Within GGA-PBE, GeSiN$_2$O (Cc, no. 9) is found to have a cell volume per atom of 13.2 Å^3/atom.